Calculated properties

| Formula | Theory | Remark | Change in work function at 1/4 ML [eV] |
|---|---|---|---|
| oxygen on Hf(0001) at +2% strain | HSE06 | may be unconverged | -0.30 |